{"formula": "BaAg2As2", "sg": "I4/mmm", "xc": "r2SCAN", "plasma energy ħω_p [eV]": 2.50, "Fermi-surface rms average of vF [×10⁵ m/s]": 4.25, "ρ0λ product [×10⁻¹⁶ Ω m²]": 38.1, "minimum plasma energy ħω_p [eV]": 2.30, "highest plasma frequency ωp in any direction [eV]": 2.84, "product of bulk resistivity and mean free path (ρ0λ) along the optimal axis [×10⁻¹⁶ Ω m²]": 26.3}
{"formula": "Mg14AlSb", "sg": "P-6m2", "xc": "r2SCAN", "plasma energy ħω_p [eV]": 4.61, "Fermi-surface rms average of vF [×10⁵ m/s]": 7.44, "ρ0λ product [×10⁻¹⁶ Ω m²]": 18.2, "minimum plasma energy ħω_p [eV]": 4.42, "highest plasma frequency ωp in any direction [eV]": 4.98, "product of bulk resistivity and mean free path (ρ0λ) along the optimal axis [×10⁻¹⁶ Ω m²]": 16.4}
{"formula": "ScNi2P2", "sg": "I4/mmm", "xc": "r2SCAN", "plasma energy ħω_p [eV]": 4.07, "Fermi-surface rms average of vF [×10⁵ m/s]": 5.47, "ρ0λ product [×10⁻¹⁶ Ω m²]": 16.5, "minimum plasma energy ħω_p [eV]": 3.89, "highest plasma frequency ωp in any direction [eV]": 4.41, "product of bulk resistivity and mean free path (ρ0λ) along the optimal axis [×10⁻¹⁶ Ω m²]": 14.0}
{"formula": "Mg4AgAu15", "sg": "P4/mmm", "xc": "r2SCAN", "plasma energy ħω_p [eV]": 7.37, "Fermi-surface rms average of vF [×10⁵ m/s]": 11.2, "ρ0λ product [×10⁻¹⁶ Ω m²]": 10.4, "minimum plasma energy ħω_p [eV]": 7.14, "highest plasma frequency ωp in any direction [eV]": 7.48, "product of bulk resistivity and mean free path (ρ0λ) along the optimal axis [×10⁻¹⁶ Ω m²]": 10.2}
{"formula": "Ca3LaY2Te6", "sg": "C2/m", "xc": "r2SCAN+rVV10", "plasma energy ħω_p [eV]": 3.72, "Fermi-surface rms average of vF [×10⁵ m/s]": 6.18, "ρ0λ product [×10⁻¹⁶ Ω m²]": 22.8, "minimum plasma energy ħω_p [eV]": 3.02, "highest plasma frequency ωp in any direction [eV]": 4.02, "product of bulk resistivity and mean free path (ρ0λ) along the optimal axis [×10⁻¹⁶ Ω m²]": 19.6}
{"formula": "Nb12VAl3", "sg": "Pmmm", "xc": "r2SCAN", "plasma energy ħω_p [eV]": 2.91, "Fermi-surface rms average of vF [×10⁵ m/s]": 2.34, "ρ0λ product [×10⁻¹⁶ Ω m²]": 14.9, "minimum plasma energy ħω_p [eV]": 2.83, "highest plasma frequency ωp in any direction [eV]": 2.99, "product of bulk resistivity and mean free path (ρ0λ) along the optimal axis [×10⁻¹⁶ Ω m²]": 13.6}
{"formula": "SrY3Ag4", "sg": "P4/mmm", "xc": "r2SCAN", "plasma energy ħω_p [eV]": 4.63, "Fermi-surface rms average of vF [×10⁵ m/s]": 5.57, "ρ0λ product [×10⁻¹⁶ Ω m²]": 13.2, "minimum plasma energy ħω_p [eV]": 4.61, "highest plasma frequency ωp in any direction [eV]": 4.64, "product of bulk resistivity and mean free path (ρ0λ) along the optimal axis [×10⁻¹⁶ Ω m²]": 13.2}
{"formula": "Cs2Ag2Br5", "sg": "P4/mmm", "xc": "r2SCAN+rVV10", "plasma energy ħω_p [eV]": 2.19, "Fermi-surface rms average of vF [×10⁵ m/s]": 5.63, "ρ0λ product [×10⁻¹⁶ Ω m²]": 62.6, "minimum plasma energy ħω_p [eV]": 0.17, "highest plasma frequency ωp in any direction [eV]": 2.68, "product of bulk resistivity and mean free path (ρ0λ) along the optimal axis [×10⁻¹⁶ Ω m²]": 42.1}
{"formula": "Ba3RhZn", "sg": "Pmmn", "xc": "r2SCAN+rVV10", "plasma energy ħω_p [eV]": 2.07, "Fermi-surface rms average of vF [×10⁵ m/s]": 2.37, "ρ0λ product [×10⁻¹⁶ Ω m²]": 30.8, "minimum plasma energy ħω_p [eV]": 1.77, "highest plasma frequency ωp in any direction [eV]": 2.38, "product of bulk resistivity and mean free path (ρ0λ) along the optimal axis [×10⁻¹⁶ Ω m²]": 28.1}
{"formula": "Ca3TaO6", "sg": "R-3", "xc": "r2SCAN", "plasma energy ħω_p [eV]": 0.89, "Fermi-surface rms average of vF [×10⁵ m/s]": 0.72, "ρ0λ product [×10⁻¹⁶ Ω m²]": 46.2, "minimum plasma energy ħω_p [eV]": 0.78, "highest plasma frequency ωp in any direction [eV]": 0.95, "product of bulk resistivity and mean free path (ρ0λ) along the optimal axis [×10⁻¹⁶ Ω m²]": 41.8}
{"formula": "MnFeGe", "sg": "Pnma", "xc": "r2SCAN", "plasma energy ħω_p [eV]": 3.79, "Fermi-surface rms average of vF [×10⁵ m/s]": 4.96, "ρ0λ product [×10⁻¹⁶ Ω m²]": 19.1, "minimum plasma energy ħω_p [eV]": 3.44, "highest plasma frequency ωp in any direction [eV]": 4.02, "product of bulk resistivity and mean free path (ρ0λ) along the optimal axis [×10⁻¹⁶ Ω m²]": 17.0}
{"formula": "Ca4IrCu", "sg": "C2/c", "xc": "r2SCAN", "plasma energy ħω_p [eV]": 2.62, "Fermi-surface rms average of vF [×10⁵ m/s]": 3.71, "ρ0λ product [×10⁻¹⁶ Ω m²]": 28.3, "minimum plasma energy ħω_p [eV]": 2.37, "highest plasma frequency ωp in any direction [eV]": 3.05, "product of bulk resistivity and mean free path (ρ0λ) along the optimal axis [×10⁻¹⁶ Ω m²]": 21.4}